DFT results

With r²SCAN, we obtain for Ta3Mn3C in I4_1md, #109 a cell volume per atom of 14.0 Å³/atom.